Simulation summary

formula, space group, system, theory, theoretical VBM–CBM gap [eV]
AuRbSe, #63, -, DFT-r2SCAN, 2.14
VFe4AlSi2, R-3m, -1.5% biaxial strain in the (10-10) plane, DFT-PBEsol, 0.20